First-principles data

When Sr on the Sb site in orthorhombic antimony selenide in Pnma (Wyckoff 4c, CN = 6 (Se), d_avg = 2.95 Å) is calculated with hybrid DFT (HSE06), the distance from the Sr atom to its nearest neighbour, Se (charge +1) is 3.05 Å, the displacement of the Sr atom from the lattice site (charge +1) is 0.73 Å, the distance from the Sr atom to its nearest neighbour, Se (charge -1) is 3.07 Å and the displacement of the Sr atom from the lattice site (charge -1) is 0.46 Å.